First-principles data

When a neutral vacancy on the Ni sublattice in Ba₂PtNi (space group R3m, rhombohedral) (28-atom supercell) is calculated with r²SCAN, the average DOS within approximately ±0.4 eV of the Fermi level is 0.733 states/eV per atom, the spin polarization around the Fermi energy is 0.23 %, the cell spin magnetic moment is 0.876 μ_B and the maximum spin magnetic moment on a single atom is 0.211 μ_B.
When Pd₃Tl₂Se₂ (space group R3̄m, rhombohedral) is calculated with rev-vdW-DF2, the average DOS within approximately ±0.4 eV of the Fermi level is 0.540 states/eV per atom.
When NbCo₂Al₃ (space group P4/mmm, tetragonal) is calculated with MVS, the average DOS within approximately ±0.4 eV of the Fermi level is 0.520 states/eV per atom.
When a Ni atom occupying a Pt lattice site (next to 6 Y) in Y₆Pt₁₃Ga₄ (space group Im3̄m, cubic) (substitution level 1/26) is calculated with GGA-PBEsol, the average DOS within approximately ±0.4 eV of the Fermi level is 0.397 states/eV per atom.
We ran AM05 on Ta₃CN₂ (space group P6̄m2, hexagonal) and found that its average DOS within approximately ±0.4 eV of the Fermi level is 0.380 states/eV per atom.
When Ni substituting for Si in Fe3Si (space group Fm-3m) (1 in 8) is calculated with HSE (remark: doubtful: the run may have ended in a false, metastable or unconverged electronic or spin state), the average DOS within approximately ±0.4 eV of the Fermi level is 0.457 states/eV per atom, the spin polarization around the Fermi energy is -51.73 %, the cell spin magnetic moment is 64.52 μ_B and the maximum spin magnetic moment on a single atom is 2.914 μ_B.
We ran GGA-PBEsol on Pd13Si2 (space group P-1) and found that its average DOS within approximately ±0.4 eV of the Fermi level is 0.866 states/eV per atom, its Voigt–Reuss–Hill shear modulus is 42.47 GPa, its Young's modulus E in the Hill approximation is 118.5 GPa, its Poisson's ratio (Hill) is 0.396, its isotropic aggregate V_P is 4.700 km/s and its isotropic aggregate V_S is 1.953 km/s.
We ran r²SCAN on Ta2MoWSi2C6 (space group Cm) and found that its average DOS within approximately ±0.4 eV of the Fermi level is 0.386 states/eV per atom, its Voigt–Reuss–Hill shear modulus is 92.22 GPa, its Young's modulus E in the Hill approximation is 243.2 GPa, its mixing enthalpy with respect to P3m1 TaMoSiC₃ and P3m1 TaWSiC₃ is -1.625 meV atom⁻¹, its Poisson's ratio (Hill) is 0.318 and its isotropic aggregate V_P is 6.341 km/s.
We ran GGA-PBEsol on MgGa3 (space group I4/mmm) and found that its average DOS within approximately ±0.4 eV of the Fermi level is 0.348 states/eV per atom.
When an Al atom occupying a Ga lattice site in ordered Mg₇In₀.₅Ga₀.₅ (space group P4/mmm, tetragonal) (substitution level 1/4) is calculated with BEEF-vdW (remark: doubtful), the average DOS within approximately ±0.4 eV of the Fermi level is 0.386 states/eV per atom.
When Cd substituting for Pd (site 1 of 3) in Pd2Au3Cu (space group C2/m) (1 in 12) is calculated with r²SCAN, the average DOS within approximately ±0.4 eV of the Fermi level is 0.352 states/eV per atom.
When a neutral La-on-Ir antisite (site 2 of 3) in LaIr2Ge (space group I41/amd) (32-atom cell) is calculated with optPBE-vdW, the average DOS within approximately ±0.4 eV of the Fermi level is 0.436 states/eV per atom.
When a Cl atom occupying a S lattice site (next to 3 Hf) in HfPt₂S₂Se₄ (space group P3m1, trigonal) (substitution level 1/8) is calculated with rVV10, the average DOS within approximately ±0.4 eV of the Fermi level is 0.268 states/eV per atom.
When a Be atom occupying a Si lattice site in Ta₂Si (space group I4/mcm, tetragonal) (25% Be substitution) is calculated with MVS, the average DOS within approximately ±0.4 eV of the Fermi level is 0.415 states/eV per atom.
When InHfZr₄N₄ (space group Cm, monoclinic) is calculated with GGA-PBEsol, the average DOS within approximately ±0.4 eV of the Fermi level is 0.529 states/eV per atom and the mixing enthalpy with respect to C2/m InHf₅N₄ and C2/m InZr₅N₄ is -4.964 meV atom⁻¹.
We ran GGA-PBEsol on SnSi₅ (space group P3m1, trigonal) and found that its average DOS within approximately ±0.4 eV of the Fermi level is 0.110 states/eV per atom.
We ran r²SCAN on ordered Sn₀.₄₃₇₅Ge₀.₁₂₅Si₀.₄₃₇₅ (space group P2, monoclinic) and found that its average DOS within approximately ±0.4 eV of the Fermi level is 0.035 states/eV per atom.
We ran OFR2 on Ni2Pt2AlSi7 (space group Fmm2) and found that its average DOS within approximately ±0.4 eV of the Fermi level is 0.201 states/eV per atom.
We ran GGA-PBEsol on neutral antisite Te on the Ti sublattice (site 1 of 2) in Ti₃NTe (space group Cmcm, orthorhombic) (30-atom supercell) and found that its average DOS within approximately ±0.4 eV of the Fermi level is 0.665 states/eV per atom.
When a Ge atom occupying a Sb lattice site in PdNiSb (space group F4̄3m, cubic) (substitution level 1/8) is calculated with r²SCAN, the average DOS within approximately ±0.4 eV of the Fermi level is 0.637 states/eV per atom.
We ran GGA-PBEsol on the neutral Pd self-interstitial in LaYPd₅Ga₂ (space group P4/mmm, tetragonal) (36-atom supercell) and found that its average DOS within approximately ±0.4 eV of the Fermi level is 0.471 states/eV per atom.
When a Sb atom occupying a Sn lattice site in TiSnPt₂Se₈ (space group P3m1, trigonal) (substitution level 1/4) is calculated with HSE06+D3(BJ), the average DOS within approximately ±0.4 eV of the Fermi level is 0.158 states/eV per atom.
When an Ag atom occupying an Au lattice site (14-fold site) in Au₈Cu₄Bi (space group C2/m, monoclinic) (substitution level 1/16) is calculated with GGA-PBEsol, the average DOS within approximately ±0.4 eV of the Fermi level is 0.360 states/eV per atom.
We ran LDA on neutral antisite Y on the La sublattice in MgLa₂YO (space group P4/mmm, tetragonal) (30-atom supercell) and found that its average DOS within approximately ±0.4 eV of the Fermi level is 0.875 states/eV per atom.